Calculated properties

With r2SCAN, we obtain for ZnInPS [I2₁2₁2₁, orthorhombic] an E_f of -0.61 eV atom⁻¹.
With r2SCAN, we obtain for HfTaSi [P4/nmm, tetragonal] an atomic volume of 17.7 A^3/atom.
With r2SCAN, we obtain for VRuP [Pnma, orthorhombic] (without spin polarization) an atomic volume of 12.9 A^3/atom.
Calculations on BaIr2Ge5 [P4mm] with r2SCAN yield an E_f of -0.40 eV atom⁻¹.
Calculations on Pb₂CdWO₆ [Cm, monoclinic] with r2SCAN+rVV10 yield an E_f of -1.77 eV atom⁻¹.
With r2SCAN, we obtain for PrBO₃ [Pnma, orthorhombic] a ρ of 5.51 g/cm^3 and an energy relative to competing phases of -94 meV/atom.
With PBEsol, we obtain for CaMnCr₂O₆ [Amm2, orthorhombic] a magnetization M of 0.30 μB per atom.
Calculations on LiGd₂MoO₆ [P-1, triclinic] with r2SCAN yield a ρ of 6.60 g/cm^3, an energy relative to competing phases of 61 meV/atom and an atomization energy per atom of 6.20 eV atom⁻¹.